We ran SevenNet-0 (machine-learned potential) on B3 aluminium phosphide (under biaxial strain of +0.5% in the (110) plane) and found that its energy relative to the unstrained cell is 0.447 meV/atom and its mean in-plane stress, positive in tension is 0.692 GPa.
We ran DFT-r2SCAN on Mg4ZnS3Se2 (space group R3m) (+1% biaxial strain in the (0001) plane, other dimensions held) and found that its energy relative to the unstrained cell is 1.983 meV/atom and its mean in-plane stress, positive in tension is 1.329 GPa.